Computed values

We ran r²SCAN on r²SCAN+rVV10 geometries on a C atom (bonded to 2 H, C and Al, and to Hf of the surface) of intact adsorbed AlEt3 on hydroxylated monoclinic HfO2(-111), with 2.3 terminal OH and 2.3 bridging OH per nm² (coverage 0.76 per nm²) (remark: a bond of the surface opens) and found that its Bader charge of C (ground state) is -0.63 e, its Bader charge of C (with the core hole, counting its charge) is -1.30 e and its adsorbate's gain of Bader electrons with the core hole (which overstates the charge transfer) is 0.18.
When N(O) in IGZO [#10] (Ga and Zn ordered in rows, charge +4, C1 symmetry, local vibrational mode: the 2nd highest of 3 found about its light atoms, an asymmetric O-N-O stretch) is calculated with HSE06 at r²SCAN's lattice (remark: its lab check passed, but had no case like this; further local modes may be missing), the harmonic wavenumber is 1033 cm-1.
We ran r²SCAN-D4//PBE0-D3(BJ) on the gas-phase reaction AlBr3(NHMe2) → AlBr3 + HNMe2 (remark: this method missed its lab check) and found that its bond dissociation enthalpy at 298 K is 173.3 kJ/mol.
When an isolated neutral Fe–As atom pair (lowest state found, classical two-body scattering using the repulsive portion of V(R), COM collision energy) is calculated with scalar-relativistic PBE0 (remark: not checked against measurements), the momentum-transfer cross section (at 100 eV) is 3.65 Å², the momentum-transfer cross section (at 300 eV) is 2.29 Å², the momentum-transfer cross section (at 1000 eV) is 1.21 Å² and the momentum-transfer cross section (at 3000 eV) is 0.606 Å².
When SiH2Br_ads → SiH2_ads + Br_ads on silicon-terminated Mo3Si(110) is calculated with harmonic transition-state theory on optB88-vdW//rev-vdW-DF2 (remark: the same calculation in rev-vdW-DF2 missed its lab check on barriers), the log10 of the forward rate constant in s⁻¹ (200 °C) is 11.8, the log10 of the forward rate constant in s⁻¹ (300 °C) is 11.9, the log10 of the forward rate constant in s⁻¹ (400 °C) is 12.0 and the log10 of the backward rate constant in s⁻¹ (300 °C, per site at unit coverages) is 10.3.
When the reaction Ti(N(CH3)2)3(Cp)* → Ti(N(CH3)2)3* + (Cp)* on Si-terminated C54-TiSi2(111) is calculated with harmonic transition-state theory on optB88-vdW//rev-vdW-DF2 (remark: the same calculation in rev-vdW-DF2 missed its lab check on barriers; a much lower path may exist; DFT didn't follow the whole path), the log10 of the forward rate constant in s⁻¹ (200 °C) is 2.0, the log10 of the forward rate constant in s⁻¹ (300 °C) is 4.1, the log10 of the forward rate constant in s⁻¹ (400 °C) is 5.5 and the log10 of the reaction probability per collision from the gas (300 °C) is -5.0.
We ran r²SCAN+rVV10 on the etch reaction CaF2(s) + 2 HCl(g) → CaCl2(g) + 2 HF(g) of bulk solid phase of CaF2 [Fm-3m] and found that its overall reaction energy per atom removed is 4.17 eV.
We ran r²SCAN ΔSCF on r²SCAN+rVV10 geometries on a Cl atom (bonded to Al; accepting 2 H bonds from O) of intact adsorbed AlMe2Cl on hydroxyl-covered (0001) face of alpha-Al2O3 bearing 15.3 bridged OH groups per square nanometre (adsorbed at an areal density of 0.73/nm²) (remark: not checked against measurements) and found that its core-level Cl 2p3/2 binding-energy shift (relative to Cl bonded to Al in gaseous AlMe2Cl) is -2.60 eV, its initial-state part of the Cl 2p3/2 shift (relative to Cl bonded to Al in gaseous AlMe2Cl) is -1.59 eV and its final-state (screening) part of the Cl 2p3/2 shift (relative to Cl bonded to Al in gaseous AlMe2Cl) is -1.01 eV.